Calculated properties

Task: estimate the ωB97M-V//ωB97X-D3(BJ) result for the gas-phase addition WO2Cl2 + SiH4 → WO(SiH3)(OH)Cl2 (remark: not checked against measurements).
Answer: enthalpy of activation at 298 K (singlet pathway, from separated reactants) 164.2 kJ mol⁻¹

Q: What does scalar-relativistic Hartree-Fock give for an isolated pair of neutral Cd and Xe atoms (lowest electronic state found, spin-unrestricted) (remark: unlike r2SCAN's)?
A: The twice the total spin projection (2S_z) at 0.6 Å is 4 and the twice the total spin projection (2S_z) at 0.8 Å is 4.

Task: estimate the PBEsol ΔSCF on r2SCAN+rVV10 geometries result for a C atom (in C3H6O; bonded to 3 H and C; C-C 1.51 Å) of reacted acetone (inserted into a surface Si-O bond) on amorphous SiO2 with 4.1 OH per nm² (coverage 0.69 per nm²) (remark: its lab check passed, but had no case like this; one small patch, and a learned potential made the glass; the surface is metastable, as it has a lower form; other products may be lower).
Answer: C 1s XPS binding energy referred to the vacuum level of the surface before adsorption and calibrated to a single measured peak 290.39 eV

Q: What does HSE give for Zn-Ta co-doped wurtzite AlN with 16.7% Zn and 8.33% Ta on the cation sites (stress-free, Al₃₆Zn₈Ta₄N₄₈ SQS supercell, one configuration) (remark: the same calculation in r2SCAN+rVV10 missed its lab check)?
A: The thickness-extensional coupling factor squared, k_t² is 7.4 %.

Q: What does optB88-vdW//rev-vdW-DF2 give for the reaction HF* → F* + H* on Mo(321) precovered with 10.8 F per nm² (1.11 nm² cell) (remark: not checked against measurements)?
A: The ΔE_rxn (species adsorbed separately) is -0.69 eV.

Task: estimate the ωB97M(2)//PBE0-D3(BJ) result for the gas-phase reaction Sn(iPr)Cl3 → SnCl3 + iPr.
Answer: bond dissociation enthalpy at 298 K 272.2 kJ mol⁻¹

Q: What does HSE give for polar orthorhombic (Pca21) ZrO2 with Lu on 3.12% of the cation sites and Ta on 3.12% of the cation sites (stress-free, one quasi-random Zr30LuTaO64 cell) (remark: not checked against measurements)?
A: The mean optical dielectric constant is 4.68.

Task: estimate the ωB97X-D3(BJ) result for the reactant complex of the gas-phase reaction SiCl(CH3)3 + Si(O)(OSiH3)3 → SiCl(CH2)(CH3)2 + Si(OH)(OSiH3)3 (doublet; second reactant: a molecular model of a non-bridging oxygen, which is an Si-O radical; surface modeled: silica).
Answer: ΔS(298 K, 1 bar) relative to separated reactants -190.9 J/(mol K), q_Hirshfeld (first reactant fragment) 0.13 e and net spin population on the first reactant fragment 0.06

Q: What does r2SCAN+rVV10 give for an I atom (bonded to 3 Rh of the surface; one of 3 alike) of reacted SiI4 (split into ISi (on Rh) and 3 × I (on Rh)) on bare Rh(111) (coverage 1.01 per nm²) (remark: other products may be lower)?
A: The shortest I–Rh_surf bond distance is 2.65 angstrom, the longest I–Rh bond length to the surface is 2.69 angstrom and the Δz above the uppermost heavy atom of the adsorbate-free surface is 2.2 angstrom.

Q: What does r2SCAN+rVV10 give for the reaction Hf(NMe2)4 → Hf(NMe2)3* + NMe2* (dissociative adsorption) on AlN(101̄0) surface without adsorbates (0.93 nm² surface cell)?
A: The d(Hf-N) of the new bond, product is 2.19 angstrom and the d(N-Al) of the new bond, product is 2.18 angstrom.

Task: estimate the r²SCAN result for an O atom (bonded to 2 Ga and 1 Zn; 3.80 Å from the defect) at an O vacancy (charge +2; the missing O was bonded to 2 In, 1 Ga and 1 Zn; nearest metals Ga at 2.1 Å, In at 2.2 Å, In at 2.7 Å, Zn at 2.9 Å and Ga at 3.1 Å) in amorphous InGaZnO4 of low density (4.75 g/cm³) (remark: not checked against measurements; a learned potential made the glass; includes a lasting rearrangement of the glass; without the cell's charged background, about 0.2 eV higher per unit of positive charge; with the core hole its sign may differ).
Answer: initial-state chemical shift of the O 1s binding energy from its mean in the defect-free film 0.30 eV and initial-state oxygen 1s core-electron binding energy minus that of the same atom without the defect 0.18 eV

Task: estimate the ωB97M(2)//PBE0-D3(BJ) result for the gas-phase reaction Al(CH3CH(CH2)CH3)Br2 → AlBr2 + CH3CH(CH2)CH3 (remark: not checked against measurements).
Answer: enthalpy change for the reaction at 298 K 333.0 kJ mol⁻¹